CoSi2 (space group Fm-3m), randomly distributed Ge_Si substitutional defects, 5.8 per 100 lattice sites, or 9% of the Si sites
functional: PBEsol
typical distance from Ge to the nearest Ge: 3.76 Å
typical distance from Ge to the nearest Co: 2.33 Å
typical distance from Ge to the nearest Si: 2.67 Å
typical distance from Co to the nearest Co: 3.73 Å
typical distance from Co to the nearest Si: 2.29 Å
typical distance from Si to the nearest Si: 2.64 Å